- H2O adsorbate on non-crystalline SiO2 with an areal density of 4.1 Si-CH3 groups per nm², intact molecule, surface coverage 0.69 nm^-2: r²SCAN+rVV10 (remark: one small patch, and a learned potential made the glass) shortest hydrogen bond (O-H···O, from the adsorbate's H to the acceptor) 2.09 Å, largest change in O-H bond length on adsorption 0.004 Å
- pyrrolidine adsorbed on hydroxylated α-Al2O3(0001), with 15.3 bridging OH per nm², intact molecule, surface coverage 0.73 nm^-2: r²SCAN+rVV10 shortest hydrogen bond (O-H···N, from the surface's H to the acceptor) 1.76 Å, largest change in C-C bond length on adsorption -0.020 Å, largest change in C-H bond length on adsorption 0.012 Å
- H2S on GaN(10-10) with every top Ga capped by one OH and every top N capped by one H, intact molecule, surface coverage 1.01 nm^-2: r²SCAN+rVV10 shortest hydrogen bond (S-H···O, from the adsorbate's H to the acceptor) 2.03 Å, largest change in S-H bond length on adsorption 0.019 Å
- H2S/a-InGaZnO4 with 6.9 surface OH groups per nm², intact molecule, surface coverage 0.86 nm^-2: r²SCAN+rVV10 (remark: one small patch, and a learned potential made the glass; the surface is metastable, as it has a lower form; at best metastable, as a reacted form is lower in r2SCAN+rVV10) shortest hydrogen bond (S-H···O, from the adsorbate's H to the acceptor) 1.73 Å, largest change in S-H bond length on adsorption 0.046 Å
- SiH(NMe2)3 adsorbed on β-Si3N4(0001) with 6.0 OH and 6.0 NH per nm², intact molecule, surface coverage 0.67 nm^-2: r²SCAN+rVV10 (remark: the surface is metastable, as it has a lower form) shortest hydrogen bond (O-H···N, from the surface's H to the acceptor) 1.55 Å, largest change in Si-N bond length on adsorption 0.062 Å, largest change in C-N bond length on adsorption 0.027 Å, largest change in C-H bond length on adsorption -0.011 Å
- H2O at the OH-terminated Si(111) surface, one OH per topmost Si, intact molecule, surface coverage 0.87 nm^-2: r²SCAN+rVV10 (remark: an idealized termination) shortest hydrogen bond (O-H···O, from the surface's H to the acceptor) 1.64 Å, largest change in O-H bond length on adsorption 0.014 Å
- HCOOH adsorbed on hydroxylated anatase TiO2(001), with 4.7 terminal OH per nm², coverage 0.78 per nm², intact: r²SCAN+rVV10 (remark: the real surface's reconstruction is left out) shortest hydrogen bond (O-H···O, from the adsorbate's H to the acceptor) 1.55 Å, largest change in C-O bond length on adsorption -0.050 Å, largest change in O-H bond length on adsorption 0.050 Å, largest change in C-H bond length on adsorption -0.002 Å
- SiMe3(NMe2) adsorbed on TiN(111), with a full layer of O in the places of the next N, and H on one O in three, intact molecule, surface coverage 1.08 nm^-2: r²SCAN+rVV10 (remark: an idealized termination) shortest hydrogen bond (O-H···N, from the surface's H to the acceptor) 1.49 Å, largest change in Si-N bond length on adsorption 0.052 Å, largest change in C-N bond length on adsorption 0.024 Å, largest change in Si-C bond length on adsorption -0.014 Å